DFT results

Compound  Symmetry  Case  Theory  Density of states within about 0.4 eV of the Fermi energy [states/eV per atom]
CuWS₄  P2/c, #13  P = 6 GPa  r2SCAN+SOC  0.467